{"compound": "MgGaAt5", "space_group": "P-1", "method": "r2SCAN+rVV10", "formation enthalpy [eV atom⁻¹]": -0.57}
{"compound": "TiNiGe", "space_group": "P63mc", "method": "DFT-r2SCAN", "compression modulus [GPa]": 158}
{"compound": "Ba3Sb2", "space_group": "Pnma", "method": "r2SCAN+rVV10", "magnetic moment [μ_B/atom]": 0.00}
{"compound": "ZnTaN2", "space_group": "P21/m", "method": "DFT-r2SCAN", "formation enthalpy [eV atom⁻¹]": -0.82}
{"compound": "Cr3Mn2", "space_group": "P-421m", "method": "r2SCAN+rVV10", "maximum local magnetic moment [μB]": 3.47, "μ_0M_s [T]": 0.25, "absolute spin polarisation at the Fermi level [%]": 14}
{"compound": "Be2AlCN", "space_group": "P3m1", "method": "DFT-r2SCAN", "compression modulus [GPa]": 217}
{"compound": "CuNiFeKrS4", "space_group": "P-3", "method": "r2SCAN+rVV10", "maximum local magnetic moment [μB]": 3.44, "μ_0M_s [T]": 0.16, "absolute spin polarisation at the Fermi level [%]": 26, "lowest energy among non-FM spin configurations, referenced to FM [meV per magnetic atom]": 5}
{"compound": "Cu2CrNb2S6", "space_group": "P-3m1", "method": "r2SCAN+rVV10", "remark": "the magnetic order is undecided", "magnetic moment [μ_B/atom]": 0.28}
{"compound": "MnS", "space_group": "I4/m", "measured": "MnS (cubic, Fm-3m): density = 3.99 g/cm³ (theoretical density)", "method": "DFT-HSE06", "theoretical Eg (direct) [eV]": 3.42, "D_calc [g/cm^3]": 2.77}
{"compound": "NaCa3RuO6", "space_group": "R-3c", "method": "DFT-r2SCAN", "formation enthalpy [eV atom⁻¹]": -2.46}
{"compound": "La2MnIrN4", "space_group": "Pnma", "method": "DFT-r2SCAN", "maximum local magnetic moment [μB]": 1.92, "μ_0M_s [T]": 0.00, "absolute spin polarisation at the Fermi level [%]": 0.00, "lowest energy among non-FM spin configurations, referenced to FM [meV per magnetic atom]": -22}
{"compound": "LaCe2YO6", "space_group": "P3m1", "method": "DFT-r2SCAN", "formation enthalpy [eV atom⁻¹]": -3.67}